Computed values

gas-phase ligand exchange Al(CH3CH(CH3)O)(CH3)2 + AlCl3 → Al(CH3CH(CH3)O)(CH3)Cl + Al(CH3)Cl2 by CCSD(T)//ωB97X-D3(BJ) (remark: not checked against measurements) => enthalpy of reaction at 298 K -26.9 kJ mol⁻¹